Task: estimate the PET-OMat-S (machine-learned potential) result for ordered Cd0.75Hg0.25S (space group Amm2, #38).
Answer: compression modulus 52 GPa

Q: What does DFT-PBEsol give for BaVO2H (space group Pmmm, #47)?
A: The density of electronic states g(E) within roughly 0.4 eV on either side of the Fermi level is 0.440 states/eV per atom, the DOS spin polarization near E_F is 50.12 % and the maximum site-projected spin moment is 1.405 Bohr magnetons.